Simulation summary

Q: What does DFT (r2SCAN) give for the (10-10) surface of Zr2TaC3 in P-3m1 (11.2 Å film)?
A: The avg. NN distance rNN is 2.191 angstrom, the extent of the slab's atomic coordinates along the surface normal is 10.05 angstrom and the smallest interatomic separation is 2.058 angstrom.

Q: What does DFT (r2SCAN) give for the (010) Pb3Se2Te surface in C2/c (6.6 Å thick)?
A: The avg. NN distance rNN is 3.038 angstrom, the extent of the slab's atomic coordinates along the surface normal is 4.635 angstrom and the smallest interatomic separation is 2.994 angstrom.

Q: What does DFT-PBEsol give for the (11-20) surface of calcium aluminum silicide (CaAl2Si2) in P-3m1 (8.3 Å thick)?
A: The avg. NN distance rNN is 2.567 angstrom, the extent of the slab's atomic coordinates along the surface normal is 6.527 angstrom and the smallest interatomic separation is 2.447 angstrom.

Q: What does DFT-PBE give for the (11-20) surface of mercury titanium nitride (HgTiN2) in P3m1 (6.9 Å thick)?
A: The avg. NN distance rNN is 1.916 angstrom, the extent of the slab's atomic coordinates along the surface normal is 5.468 angstrom and the smallest interatomic separation is 1.752 angstrom.

Q: What does DFT-PBE give for the (110) face-centered cubic iridium surface (6.8 Å thick)?
A: The avg. NN distance rNN is 2.614 angstrom, the extent of the slab's atomic coordinates along the surface normal is 5.198 angstrom and the smallest interatomic separation is 2.599 angstrom.

Q: What does DFT-PBEsol give for the (010) surface of NbW3Ti2C6 in C2/m (9.2 Å film)?
A: The avg. NN distance rNN is 2.102 angstrom, the extent of the slab's atomic coordinates along the surface normal is 7.801 angstrom and the smallest interatomic separation is 2.023 angstrom.

Q: What does DFT-PBEsol give for the (10-11) Hf3Sb2S3 surface in P-62m (10.0 Å thick)?
A: The avg. NN distance rNN is 2.575 angstrom, the extent of the slab's atomic coordinates along the surface normal is 9.184 angstrom and the smallest interatomic separation is 2.378 angstrom.

Task: estimate the DFT-PBE result for a 2D form of Bi2Te2S.
Answer: avg. NN distance rNN 2.919 angstrom, thickness between the outermost atoms 7.808 angstrom, lattice parameter a 4.309 angstrom, unit cell dimension b 7.436 angstrom, average distance between Te and its 3 nearest neighbours 3.168 angstrom and average distance between S and its 3 nearest neighbours 2.775 angstrom

Q: What does DFT-PBEsol give for the (001) surface of tantalum molybdenum silicide (Ta2MoSi6) in C222 (6.5 Å thick)?
A: The avg. NN distance rNN is 2.555 angstrom, the extent of the slab's atomic coordinates along the surface normal is 4.446 angstrom and the smallest interatomic separation is 2.529 angstrom.

Q: What does DFT-PBE give for the (110) intermetallic NbMn2Al surface in Fm-3m (6.4 Å thick)?
A: The avg. NN distance rNN is 2.578 angstrom, the extent of the slab's atomic coordinates along the surface normal is 4.369 angstrom and the smallest interatomic separation is 2.569 angstrom.

Task: estimate the DFT (r2SCAN) result for the (0001) surface of GaAs (gallium arsenide) in R-3m (6.7 Å thick).
Answer: avg. NN distance rNN 2.371 angstrom

Q: What does DFT-PBE give for the (010) surface of alumotantite (aluminum tantalate) (17.1 Å thick)?
A: The avg. NN distance rNN is 1.864 angstrom, the extent of the slab's atomic coordinates along the surface normal is 15.83 angstrom and the smallest interatomic separation is 1.780 angstrom.

Task: estimate the DFT-PBE result for the (11-20) surface of rubidium lanthanum chloride (RbLaCl4) in R-3m (7.6 Å thick).
Answer: avg. NN distance rNN 2.879 angstrom, extent of the slab's atomic coordinates along the surface normal 6.723 angstrom and smallest interatomic separation 2.700 angstrom

Q: What does DFT (LDA) give for a film with its surfaces parallel to the (110) planes of TiO2 (titanium dioxide) (approximately 13 Å thick, with Se on the outermost O sites)?
A: The avg. NN distance rNN is 1.946 angstrom, the thickness between the outermost atoms is 14.03 angstrom and the substituent–host nearest-neighbor distance in the film is 2.494 angstrom.

Task: estimate the DFT-PBEsol result for the (110) surface of CoNiAl2 in P4/mmm (6.0 Å film).
Answer: avg. NN distance rNN 2.426 angstrom, extent of the slab's atomic coordinates along the surface normal 4.207 angstrom and smallest interatomic separation 2.383 angstrom

Task: estimate the PBE+D3(BJ) result for a 2D form of ordered W0.25Mo0.75Se0.25Te1.75 in Pm (2L).
Answer: avg. NN distance rNN 2.703 angstrom, thickness between the outermost atoms 23.85 angstrom and average interlayer distance d 13.26 angstrom

Task: estimate the DFT-PBEsol result for the (001) surface of iridium cobalt silicide (IrCoSi2) in P21 (4.6 Å thick).
Answer: avg. NN distance rNN 2.314 angstrom, extent of the slab's atomic coordinates along the surface normal 2.858 angstrom and smallest interatomic separation 2.268 angstrom

Q: What does DFT-PBEsol give for the (010) intermetallic LiBi2 surface in Cmcm (22.9 Å thick)?
A: The avg. NN distance rNN is 3.143 angstrom, the extent of the slab's atomic coordinates along the surface normal is 21.16 angstrom and the smallest interatomic separation is 3.055 angstrom.

Task: estimate the DFT-PBEsol result for the (110) surface of AlSb (aluminum antimonide) in F-43m (6.5 Å thick).
Answer: avg. NN distance rNN 2.662 angstrom, extent of the slab's atomic coordinates along the surface normal 4.881 angstrom and smallest interatomic separation 2.654 angstrom

Q: What does DFT-PBE give for the (010) ordered WGe0.5Si1.5 surface in Amm2 (6.9 Å thick)?
A: The avg. NN distance rNN is 2.545 angstrom, the extent of the slab's atomic coordinates along the surface normal is 5.169 angstrom and the smallest interatomic separation is 2.481 angstrom.

Q: What does DFT-PBE give for the (11-20) surface of RhCo in R-3m (4.0 Å film)?
A: The avg. NN distance rNN is 2.439 angstrom, the extent of the slab's atomic coordinates along the surface normal is 2.549 angstrom and the smallest interatomic separation is 2.236 angstrom.

Q: What does DFT-PBE give for the (010) intermetallic PdSn surface in Pnma (8.0 Å thick)?
A: The avg. NN distance rNN is 2.687 angstrom, the extent of the slab's atomic coordinates along the surface normal is 6.069 angstrom and the smallest interatomic separation is 2.658 angstrom.

Q: What does DFT-PBEsol give for the (001) face-centered cubic palladium surface (3.9 Å thick)?
A: The avg. NN distance rNN is 2.691 angstrom, the extent of the slab's atomic coordinates along the surface normal is 1.869 angstrom and the smallest interatomic separation is 2.691 angstrom.

Q: What does DFT-PBEsol give for the (001) intermetallic Co3Al4 surface in C2/m (4.5 Å thick)?
A: The avg. NN distance rNN is 2.356 angstrom, the extent of the slab's atomic coordinates along the surface normal is 2.941 angstrom and the smallest interatomic separation is 2.351 angstrom.